DFT results

BaCu2Ni2F12 (barium copper nickel fluoride) in Pn-3, #201 by r2SCAN+U → calculated density 4.33 g/cm³, energy above the convex hull of competing phases 55 meV/atom
CoSiTe4 in P21 by r2SCAN+rVV10 → calculated density 6.42 g/cm³, energy above the convex hull of competing phases 153 meV/atom, atomization energy per atom 3.32 eV atom⁻¹, electronic density of states at the Fermi level N(EF) 0.45 per eV per atom
Ti3C (titanium carbide) in Cm, #8 by DFT (r2SCAN) → calculated density 4.56 g/cm³, energy above the convex hull of competing phases 20 meV/atom, atomization energy per atom 5.96 eV atom⁻¹, electronic density of states at the Fermi level N(EF) 0.51 per eV per atom
alpha-BiFeO3 by r2SCAN+rVV10 → calculated density 8.48 g/cm³, energy above the convex hull of competing phases -2 meV/atom, atomization energy per atom 4.75 eV atom⁻¹; vs experimental value: density 8.31 g/cm³ (polycrystal, pycnometer)
GeNbO in P21, #4 by DFT (r2SCAN) → calculated density 7.06 g/cm³, energy above the convex hull of competing phases 108 meV/atom, atomization energy per atom 5.84 eV atom⁻¹, electronic density of states at the Fermi level N(EF) 0.27 per eV per atom
NiBF6 in P-1, #2 by r2SCAN+U → calculated density 3.11 g/cm³, energy above the convex hull of competing phases 10 meV/atom
CaV4CoInSi in Pmma, #51 by DFT (r2SCAN) → calculated density 5.38 g/cm³, energy above the convex hull of competing phases 60 meV/atom, atomization energy per atom 4.45 eV atom⁻¹, electronic density of states at the Fermi level N(EF) 0.77 per eV per atom
Sc3MoN5 (scandium molybdenum nitride) in P-1, #2 by DFT (r2SCAN) → calculated density 4.50 g/cm³, energy above the convex hull of competing phases 77 meV/atom, atomization energy per atom 6.16 eV atom⁻¹
YZnGaO4 in P-1 by DFT (r2SCAN) → calculated density 5.56 g/cm³, energy above the convex hull of competing phases 36 meV/atom, atomization energy per atom 5.42 eV atom⁻¹
Mn3Te4 (manganese telluride) in Fd-3m, #227 by DFT (r2SCAN) → calculated density 5.64 g/cm³, energy above the convex hull of competing phases 48 meV/atom, atomization energy per atom 3.15 eV atom⁻¹, electronic density of states at the Fermi level N(EF) 0.42 per eV per atom
NbMoO4 (niobium molybdenum oxide) in I41md, #109 by r2SCAN+U → calculated density 5.82 g/cm³
Ca2Nb2O6F in Fd-3m, #227 by DFT (PBEsol) → calculated density 4.62 g/cm³, energy above the convex hull of competing phases 79 meV/atom, electronic density of states at the Fermi level N(EF) 0.55 per eV per atom